Simulation summary

[r2SCAN+rVV10] TlSn2As2 [R-3m], (10-14) surface: surface energy = 0.62 J/m²
[our DFT code (PBE, 216 sites)] NV⁻ in 3C-SiC: longitudinal zero-field splitting = 969.7 MHz, ¹³C isotropic hyperfine constant a at the C1 site = 53.0 MHz, electron–nuclear dipolar coupling b for the ¹³C nucleus at C1 = 21.7 MHz
[a fit to the RPA's screening (on r2SCAN's bands)] CuAu-type copper indium ditelluride: inverse screening length = 1.16 Å⁻¹
[r²SCAN] CN|Si1Ge2Si1|H at +0.5% strain with 18×10¹² electrons per cm²: gate voltage = -1.70 V, capacitance-equivalent thickness (CET) = 1.73 nm
[r²SCAN] dimagnesium diborate [P-1]: self-trapped hole (STH) binding energy = 1.12 eV, hole polaron level above the VBM = 2.52 eV
[DD-RSH-CAM with spin-orbit coupling] CsLaSe2 [R-3m]: calculated band gap = 3.32 eV
[VASP (PBEsol with hybrid band edges)] GaAs with Be impurities at 10^20.4 cm⁻³, grown at 900 °C under conditions corresponding to 0.5 on a scale from anion-poor (0) to anion-rich (1) (remark: in holes, at the solubility limit): log10 of the maximum achievable doping in cm⁻³ = 20.10
[GGA-PBEsol] β-nickel monoaluminide: net spin moment = 0.00 μB/atom
[r²SCAN] La3CuTiS7 [P63]: E_form = -2.02 eV/atom
[r2SCAN+rVV10] CsCu(OH)2 [P21/c]: D_calc = 4.08 g/cm³, energy relative to competing phases = 60 meV per atom, E_coh per atom = 3.66 eV/atom
[our DFT code (PBEsol)] Si: the Si(001) surface with 1 B, 2 P and 1 H added, structure ac082c: ΔE vs. initial structure = -1.68 eV
[r²SCAN] NiRhIr2 [P4/nmm] (remark: the magnetic order is undecided): net spin moment = 0.33 μB/atom
[r²SCAN] Tb2MgNi2 [P4/mbm]: mean atomic volume = 20.0 Å³ per atom
[GGA-PBEsol] Ge(111) surface with 2/3 ML CH3 and 1/3 ML H at a strain of +1%: energy of grafting = 0.305 eV per site
[r2SCAN+rVV10] TlPb2BrCl6 [C2/m]: D_calc = 5.35 g/cm³, energy relative to competing phases = 35 meV per atom, E_coh per atom = 2.96 eV/atom
[GGA-PBE] RbIrSn4 [I4/mcm]: mean atomic volume = 31.5 Å³ per atom
[r²SCAN] ZrIr [Pm-3m], (221) surface: workfunction = 3.53 eV
[r2SCAN+rVV10] Ba3Te4I2 [C2/c]: E_form = -1.61 eV/atom
[GGA-PBE] YMo2 [Fd-3m]: net spin moment = 0.00 μB/atom
[VASP (PBEsol with hybrid band edges)] CuAlO2, doped with 10^15.7 cm⁻³ Mg and 10^16 cm⁻³ Ag, grown at 688 °C with anion share 0.2 and copper share 0.9 (remark: in holes, at the solubility limit): log10 of the maximum achievable doping in cm⁻³ = 16.21
[r²SCAN] ThCo2GaGe [I4mm]: maximum atomic magnetic moment μ_max = 1.31 μB, Js = 0.00 T, modulus of the electron spin polarization P(EF) = 0.0 %, energy of the lowest non-ferromagnetic order relative to the ferromagnetic state = -31.5 meV per magnetic atom
[r²SCAN] CsBi2F7 [Immm]: D_calc = 5.80 g/cm³, energy relative to competing phases = 21 meV per atom, E_coh per atom = 3.84 eV/atom
[r²SCAN] NaLi3SiO4 [I41/a], O interstitial (O(i)): binding energy of a single interstitial O atom = -1.23 eV, relaxation volume of one O interstitial = 9.2 Å^3, change in total magnetic moment of the cell on adding one O atom = 0.00 μB
[r²SCAN] CsRbK2F4 [P4/mmm]: self-trapped hole (STH) binding energy = 1.11 eV, hole polaron level above the VBM = 4.19 eV